{"compound": "diamond-cubic germanium", "space_group": "Fd-3m", "system": "nearest-neighbor S_Ge–F_i pair, net spin 1 μB at charge 0 and 0 μB at charge -1", "method": "HSE", "remark": "one charge is never the lowest (negative U); it has rearranged away from the named sites; one vibration describes it poorly; from an extrapolated curve; such values missed their lab check", "Huang Rhys factor (charge -1, from the geometry of charge 0)": 29}
{"compound": "copper (Cu)", "space_group": "Fm-3m", "system": "Br–vacancy complex, Br next to 12 Cu", "method": "RPBE on rescaled r2SCAN geometries", "remark": "not checked against measurements; the small cell strains the interstitial, raising its energy", "binding energy of interstitial Br to the vacancy (positive if they attract, without zero-point energy) [eV]": 3.82, "binding energy of interstitial Br to the vacancy (positive if they attract, with zero-point energy from r2SCAN) [eV]": 3.83}
{"compound": "an O vacancy near the interface of HfO2/SiO2 on Si0.75Ge0.25(001) strained to Si", "system": "1.3 Å into the amorphous SiO2 from interface 1, the upper (001) face of Si0.75Ge0.25 against SiO2, at a site bonded to 2 Si", "method": "HISS", "remark": "one site in one model; not converged with the cell's size; the same calculation in HSE06 missed its lab check", "effective correlation energy U (charge +1) [eV]": -1.20}
{"compound": "reconstruction of the clean β-phase Si3N4 (0001) face, decorated with 4.0 chlorine adatoms per nm²", "system": "1.50 nm² cell", "method": "rev-vdW-DF2//r2SCAN+rVV10", "remark": "a rebuilt layer, which a real surface needn't reach", "shift of the vacuum level from the unmodified surface (against the potential deep in the slab) [eV]": 0.14}
{"compound": "amorphous gallium-zinc oxide (5:1 Ga:Zn)", "system": "Ga atom (bonded to 4 O; 2.68 Å from the defect) at an O vacancy with two H 2.7 and 4.2 Å away (charge +2; as one H on metal and a hydroxyl; the missing O was bonded to 3 Ga; the metals nearest to the vacant site are Ga at 2.0 Å, Ga at 2.1 Å, Ga at 2.4 Å, Ga at 2.8 Å and Ga at 3.4 Å)", "method": "r²SCAN", "remark": "not checked against measurements; a learned potential made the glass; without the cell's charged background, about 0.2 eV higher per unit of positive charge; with the core hole its sign may differ", "initial-state Ga 1s binding-energy shift (relative to its element's mean in the defect-free film) [eV]": -0.07, "initial-state Ga 1s binding-energy shift (relative to the same atom without the defect) [eV]": 0.17}
{"compound": "AlN(10-10), with one NH2 on each top Al and one H on each top N", "system": "etch step *Al + *NH + HF(g) + NH3(g) → *Al-F + *NH-H + NH3(g) (HF splitting its H-F bond over Al and NH, with NH3 as the proton's relay), 0.93 nm² cell", "method": "r2SCAN+rVV10", "remark": "not checked against measurements; a barrierless path may exist; a higher saddle may lie on the way; other bonds change too; the saddle covers only a later part of the step; the saddle covers only part of the step", "reverse barrier (from an intermediate) [eV]": 0.59}
{"compound": "a-In–Ga–Zn–O with cation ratio In:Ga:Zn = 1:3:6", "system": "Ga atom (with a share of the trapped electrons; neighbours O at 1.86, 1.91 and 1.93 Å; nearest metal Ga at 2.43 Å; 2.82 Å from the defect) at an O vacancy holding one H (charge -1; as H on metal; the missing O was bonded to 1 Ga and 3 Zn; nearest metals Zn at 1.9 Å, Zn at 2.0 Å, Ga at 2.1 Å, Zn at 2.7 Å and Ga at 2.8 Å)", "method": "r²SCAN", "remark": "not checked against measurements; a learned potential made the glass; metals trap two of the electrons, and in HSE06 such forms are almost never as stable as charge +1; without the cell's charged background, about 0.2 eV higher per unit of positive charge; with the core hole its sign may differ", "initial-state Ga 1s binding-energy shift (relative to its element's mean in the defect-free film) [eV]": 0.20, "initial-state Ga 1s binding-energy shift (relative to the same atom without the defect) [eV]": 0.09}
{"compound": "reaction HfH(cyclo[CCHCHCHCH])Cp(NH)* → HfHCp(NH)* + cyclo[CCHCHCHCH]* on Hf/N-terminated HfN(100)", "method": "rev-vdW-DF2", "remark": "this method missed its lab check; only an estimate, as no saddle converged", "activation barrier from the adsorbed reactant [eV]": 1.37}
{"compound": "a-SiO2 with 4.1 F atoms/nm²", "system": "etch step (*O)3SiF + HF(g) + NH3(g) → (*O)2SiF2 + *OH + NH3(g) (HF breaking the Si-O back bond, with NH3 as the proton's relay), at the Si that starts bonded to F at 1.56, O at 1.61, O at 1.62 and O at 1.64 Å, whose 1.64 Å bond breaks, 1.45 nm² cell", "method": "transition-state theory on r2SCAN+rVV10", "remark": "this method missed its lab check on barriers; one patch of a glass that a learned potential made; one site of one small amorphous model; the surface is metastable, as it has a lower form", "log10 of the rate constant of crossing the barrier in s⁻¹ (from the adsorbed state, 25 °C)": 5.3, "log10 of the rate constant of crossing the barrier in s⁻¹ (from the adsorbed state, 250 °C)": 8.7, "log10 of the rate constant of crossing the barrier in s⁻¹ (from the adsorbed state, 600 °C)": 10.5}
{"compound": "gaseous P(OH)(OiPr)2", "system": "name: hydroxydiisopropoxyphosphine", "method": "G0W0@ωB97X-D3(BJ)//ωB97X-D3(BJ)", "binding energy of occupied level 1 (counted from the highest, with levels of like energy grouped) [eV]": 9.3, "binding energy of occupied level 2 (counted from the highest, with levels of like energy grouped) [eV]": 10.7, "binding energy of occupied level 3 (counted from the highest, with levels of like energy grouped) [eV]": 11.1, "binding energy of occupied level 4 (counted from the highest, with levels of like energy grouped) [eV]": 11.7, "binding energy of occupied level 5 (counted from the highest, with levels of like energy grouped) [eV]": 12.1, "binding energy of occupied level 6 (counted from the highest, with levels of like energy grouped) [eV]": 12.5}
{"compound": "single Pb adatom supported on a WS2 monolayer sheet", "method": "transition-state theory on HSE06//r2SCAN+rVV10 with r2SCAN+rVV10's prefactor", "remark": "the same calculation in r2SCAN+rVV10 missed its lab check on barriers", "rate per path of hopping in the easiest direction (25 °C) [s⁻¹]": 1e+07, "rate per path of hopping in the easiest direction (100 °C) [s⁻¹]": 9e+07, "rate per path of hopping in the easiest direction (250 °C) [s⁻¹]": 1.1e+09, "rate per path of hopping in the easiest direction (400 °C) [s⁻¹]": 4.4e+09}
{"compound": "Ge-for-Ga substitution at a Ga dangling bond with three N back-bonds near the interface of SiO2 on polar GaN surfaces", "system": "0.6 Å into the GaN from interface 1, the Ga face, (0001), of GaN against SiO2", "method": "TASK", "remark": "one site in one model; one charge is only metastable; the carrier is trapped on other atoms nearby; the same calculation in HSE06 missed its lab check", "transition level above valence band of GaN (-1/-2) [eV]": 3.72}
{"compound": "amorphous indium-gallium oxide (1:5 In:Ga)", "system": "O atom (bonded to 2 In and 1 Ga; 3.68 Å from the defect) at an O vacancy holding one H (charge -1; as H on metal; the missing O was bonded to 1 In and 2 Ga; nearest metals Ga at 1.8 Å, In at 2.1 Å, Ga at 2.1 Å, Ga at 3.4 Å and Ga at 3.6 Å)", "method": "r²SCAN", "remark": "not checked against measurements; a learned potential made the glass; metals trap two of the electrons, and in HSE06 such forms are almost never as stable as charge +1; without the cell's charged background, about 0.2 eV higher per unit of positive charge; with the core hole its sign may differ", "initial-state O 1s binding-energy shift (relative to its element's mean in the defect-free film) [eV]": -0.68, "initial-state O 1s binding-energy shift (relative to the same atom without the defect) [eV]": -0.24}
{"compound": "gaseous Si(SiH3)Cl2", "system": "name: dichloro(silyl)silicon", "method": "binary-encounter-Bethe (BEB) theory on G0W0 levels//ωB97X-D3(BJ)", "remark": "this method missed its lab check", "peak total electron-impact ionization cross section [Å²]": 14.8}
{"compound": "hexagonal La2O3", "space_group": "P-3m1", "system": "Co on La's site, charge 0, spin 2, about Cs symmetry, nucleus: O with 1 Co at 1.83 Å and 3 La at 2.54 to 2.61 Å, 1.83 Å from the atom with the most spin, mean of 2 alike", "method": "HSE", "principal ¹⁷O hyperfine value (smallest in size) [MHz]": -10.2, "principal ¹⁷O hyperfine value (middle in size) [MHz]": -11.6, "principal ¹⁷O hyperfine value (largest in size) [MHz]": -16.9, "core-polarization part of the isotropic ¹⁷O hyperfine coupling [MHz]": 9.24}
{"compound": "substitutional Cl on the Cu site at the coincidence-site-lattice interface between Al-terminated θ-CuAl2(001) and bilayer graphene", "system": "one solute atom per 1.08 nm², matched at 3:20 surface cells, rotated by 15°, graphene strained by 3.5% and -0.4%", "method": "r2SCAN+rVV10", "remark": "not checked against measurements; an idealized interface, with no sites tried inside the graphene", "free-surface segregation energy from its most stable form, off the lattice sites beside an empty Cu site, in bulk CuAl2 (negative if bound) (solute on the CuAl2 fracture surface) [eV]": -3.07}
{"compound": "polar Pca2₁ phase of Hf0.5Zr0.5O2 with 6.25 cat.% Al and 6.25 cat.% Ta", "system": "(001) film at 0% biaxial strain, one quasi-random Hf14Zr14Al2Ta2O64 cell, uniform polarization reversal with the polar and spacer layers swapping roles", "method": "GGA-PBEsol", "remark": "not checked against measurements", "switching barrier [meV per formula unit]": 39.8, "energy of the reversed state relative to the start, with the dopants left in place [meV per formula unit]": 9.0, "spontaneous polarization (half the charge switched along c) [μC/cm²]": 49.0}
{"compound": "wurtzite gallium mononitride", "system": "nearest-neighbor Sn_Ga–H_i pair, net spin 0 μB at charge +2 and 1 μB at charge +1, in a metastable form at charge +2", "method": "r2SCAN + one-dimensional multiphonon theory with HSE06 coupling", "remark": "one charge is never the lowest (negative U); the pair isn't bound at some charges; one vibration describes it poorly; from an extrapolated curve; other routes probably dominate; such values missed their lab check badly, and real capture can be far faster", "direct multiphonon capture cross-section at 300 K (electron capture at charge +2) [cm²]": 2.5e-17}
{"compound": "gaseous SiH(NMe2)2", "system": "name: bis(dimethylamido)hydridosilicon", "method": "G0W0@ωB97X-D3(BJ)//ωB97X-D3(BJ)", "remark": "not checked against measurements", "binding energy of occupied level 13 (counted from the highest, with levels of like energy grouped) [eV]": 15.3, "binding energy of occupied level 14 (counted from the highest, with levels of like energy grouped) [eV]": 15.6, "binding energy of occupied level 15 (counted from the highest, with levels of like energy grouped) [eV]": 16.1, "binding energy of occupied level 16 (counted from the highest, with levels of like energy grouped) [eV]": 17.3, "binding energy of occupied level 17 (counted from the highest, with levels of like energy grouped) [eV]": 20.3, "binding energy of occupied level 18 (counted from the highest, with levels of like energy grouped) [eV]": 20.9}
{"compound": "bixbyite In2O3", "space_group": "Ia-3", "system": "Au on In's site, charge +1, spin 1/2, on the In site with 6 O at a mean 2.18 Å, about Ci symmetry, nucleus: In with 6 O at 2.11 to 2.23 Å, 3.84 Å from the atom with the most spin, mean of 2 alike", "method": "HSE", "remark": "this charge is never the stable one", "quadrupole coupling eQVzz/h of ¹¹⁵In [MHz]": -139, "field-gradient asymmetry η": 0.21, "net spin on the atom (in its Voronoi cell) [electrons]": 0.000}
{"compound": "amorphous gallium-zinc oxide (2:1 Ga:Zn)", "system": "O atom (bonded to 2 Ga and 1 Zn; 2.82 Å from the defect) at an O vacancy holding one H (charge +1; as H on metal; the missing O was bonded to 3 Ga; nearest metals Ga at 1.6 Å, Ga at 2.7 Å, Ga at 3.2 Å, Ga at 3.4 Å and Zn at 3.4 Å)", "method": "r²SCAN", "remark": "such values missed their lab check; a learned potential made the glass", "quadrupole coupling C_Q of ¹⁷O [MHz]": 4.95, "field-gradient asymmetry η": 0.76}
{"compound": "rutile SnO2", "space_group": "P42/mnm", "system": "Zn on Sn's site, charge 0, spin 1, about C2v symmetry, nucleus: Sn with 6 O at 2.01 to 2.14 Å, 2.14 Å from the atom with the most spin, mean of 2 alike", "method": "HSE", "remark": "a lower, rearranged state exists; the isotropic part lacks core polarization", "principal ¹¹⁹Sn hyperfine value (smallest in size) [MHz]": 72.4, "principal ¹¹⁹Sn hyperfine value (middle in size) [MHz]": 74.2, "principal ¹¹⁹Sn hyperfine value (largest in size) [MHz]": 81.9}
{"compound": "OCCH2CO(a) → CH2CO(a) + CO(a) on the iridium (100) surface", "method": "RPBE//rev-vdW-DF2", "remark": "not checked against measurements", "reaction energy (each species adsorbed separately) [eV]": -1.21}
{"compound": "pristine NiAl (110) facet", "system": "C atom (bonded to 3 H and C; 3.7 Å above the adsorbate-free surface's top heavy atom) of intact adsorbed iPrOH, coverage 1.08 per nm²", "method": "PBEsol ΔSCF on r2SCAN+rVV10 geometries", "remark": "not checked against measurements; the hole is probably overscreened in this small cell", "core-level C 1s binding-energy shift (relative to C bonded to 3 H and C in gaseous iPrOH, a mean over 2 such atoms, after adding the adsorbate-free surface's work function) [eV]": -0.42}